DFT results

indium gallium zinc oxide (space group R3m, rhombohedral), ordered model, (1 Ga + 3 Zn)-coordinated O site by PBEsol -> minimum principal value of the onsite force-constant tensor Φ_ii of the oxygen atom 12.5 eV/Å², on-site IFC of O (intermediate axis) 12.5 eV/Å², largest eigenvalue of the on-site force-constant matrix of O 12.8 eV/Å²
the reaction AlH3(N(CH3)3)(g) + 1/2 [RhCl3]2(g) → RhAl(s) + N(CH3)3(g) + 3 HCl(g) by r²SCAN+rVV10//rev-vdW-DF2 (remark: this method missed its lab check, putting depositions too far uphill) -> reaction energy without zero-point or thermal corrections -3.91 eV, Gibbs free energy of reaction at 200 °C and 1 bar partial pressure of each gas -5.38 eV, Gibbs free energy of reaction at 300 °C and 1 bar partial pressure of each gas -5.68 eV, Gibbs free energy of reaction at 400 °C and 1 bar partial pressure of each gas -5.97 eV